CdCl2, freestanding sheet / LDA / ΔE_f -1.2 eV/atom
C14H14N4O4 [P-1, No. 2], under an applied pressure of 4 GPa / GLLB-SC / electron effective mass m* 2.26 m₀